Computed values

Calculations on CsCuF2 (space group R-3m) with DFT-LDA (remark: doubtful) yield a hole effective mass (harmonic mean over directions) of 3.500 m₀.
With PBE+D3(BJ), we obtain for Al2SeS (space group P-6m2) a hole effective mass (harmonic mean over directions) of 0.516 m₀.
Calculations on CaMgS2 (space group P4/mmm) with DFT (r2SCAN) yield a hole effective mass (harmonic mean over directions) of 0.495 m₀.
With TPSS, we obtain for Mg2GeSiO6 (space group Cc) (+3.6% uniaxial strain along [010], other dimensions held) (remark: doubtful) a hole effective mass (harmonic mean over directions) of 4.137 m₀.